monoclinic HfO₂(1̄11) hydroxylated to 2.3 bridged and 2.3 terminal OH groups/nm², N atom (in C12H30HfN3; bonded to 2 C and Hf) of the adsorbed product of the step O-H* + Hf(NEt2)4 → O-Hf(NEt2)3* + HNEt2, adsorbed at an areal density of 0.76/nm² / HSE06 ΔSCF on r2SCAN+rVV10 geometries (remark: not checked against measurements; the product may have lower forms) / core-level N 1s binding-energy shift relative to N bonded to 2 C and Hf in gaseous Hf(NEt2)4 -0.17 eV